Calculated properties

Calculations on Na substituting for K in Rb3KAg2Sb2 [Pm] (1 in 4) with DFT-r2SCAN yield a substitution energy of 0.3 eV. Calculations on N-site Si (site 2 of 2) in B₅N₄P [#44] (1 of 20 replaced) with DFT-HSE06 (remark: doubtful: it includes the strain energy of another functional's geometry) yield a substitution energy of 8.1 eV. Calculations on Sb-site Ge in K₂Pb₂AsSb [#156] (1 of 4 replaced) with optB88-vdW yield a substitution energy of 1.0 eV. With DFT-HSE06, we obtain for Ti-site Sn in Ti₃Ag₃S₈ [#166] (1 of 6 replaced) a substitution energy of 3.0 eV. Calculations on Nb substituting for Si (site 2 of 2) in Y2Si2O7 [P21/m] (1 in 8) with DFT-HSE06 yield a substitution energy of 2.8 eV. Calculations on I substituting for Te in Nb3Te [Pm-3n] (1 in 8) with DFT-r2SCAN yield a substitution energy of 2.2 eV. Calculations on Cd substituting for Hg in AgHg2GaTe4 [I-42m] (1 in 8) with SevenNet-l3i5 (machine-learned potential) yield a substitution energy of -0.6 eV. Calculations on Fe substituting for Al (4-fold site) in Hf2Zr2Al2C5 [Cm] (1 in 6) with DFT-HSE06 (remark: doubtful: it includes the strain energy of another functional's geometry) yield a substitution energy of 3.0 eV.